CoFe (R-3m), (11-20) facet, film thickness 7.5 Å; DFT (PBEsol); average nearest-neighbor distance: 2.391 Å; film thickness (nucleus to nucleus): 6.252 Å; smallest interatomic separation: 2.336 Å
Mo2SiGe, (100) film, about 10 Å thick, with Nb for the outermost Mo; DFT (PBE); average nearest-neighbor distance: 2.533 Å; out-of-plane distance between the outermost atoms: 8.535 Å; separation between a replacement atom and the closest atom in the rest of the thin film: 2.583 Å
HfS6Zr2 (P-3m1), (11-20) facet, film thickness 9.4 Å; DFT (r2SCAN); average nearest-neighbor distance: 2.486 Å; film thickness (nucleus to nucleus): 8.668 Å; smallest interatomic separation: 2.467 Å
iron (Fe), (001) thin film, around 9 angstroms thick, outermost iron swapped out for cobalt; DFT (PBE); average nearest-neighbor distance: 2.460 Å; out-of-plane distance between the outermost atoms: 7.649 Å; separation between a replacement atom and the closest atom in the rest of the thin film: 2.542 Å
AgAu (P-6m2), (11-20) facet, film thickness 7.2 Å; DFT (PBEsol); average nearest-neighbor distance: 2.771 Å; film thickness (nucleus to nucleus): 5.633 Å; smallest interatomic separation: 2.739 Å
TaW (Cmmm), (010) facet, film thickness 9.3 Å; DFT (PBE); average nearest-neighbor distance: 2.747 Å; film thickness (nucleus to nucleus): 6.975 Å; smallest interatomic separation: 2.703 Å
Si6VW2 (C2/m), (010) facet, film thickness 4.5 Å; DFT (PBEsol); average nearest-neighbor distance: 2.504 Å; film thickness (nucleus to nucleus): 2.689 Å; smallest interatomic separation: 2.488 Å
CoCu (P-6m2), (11-20) facet, film thickness 7.4 Å; DFT (PBEsol); average nearest-neighbor distance: 2.353 Å; film thickness (nucleus to nucleus): 6.114 Å; smallest interatomic separation: 2.278 Å
BaSn3 (P63/mmc), (0001) facet, film thickness 10.8 Å; DFT (PBEsol); average nearest-neighbor distance: 3.139 Å; film thickness (nucleus to nucleus): 8.171 Å; smallest interatomic separation: 2.984 Å
tin monosulfide (SnS) (Pnma), (010) facet, film thickness 4.0 Å; DFT (PBEsol); average nearest-neighbor distance: 2.553 Å; film thickness (nucleus to nucleus): 1.939 Å; smallest interatomic separation: 2.553 Å
orthorhombic CsPbBr3 (Pnma), (010) surface, 6.8 Å film; DFT (PBEsol); average nearest-neighbor distance: 2.980 Å; film thickness (nucleus to nucleus): 7.104 Å; smallest interatomic separation: 2.786 Å
Mg2O3Zn (Immm), (001) facet, film thickness 4.5 Å; DFT (PBE); average nearest-neighbor distance: 2.096 Å; film thickness (nucleus to nucleus): 3.011 Å; smallest interatomic separation: 2.055 Å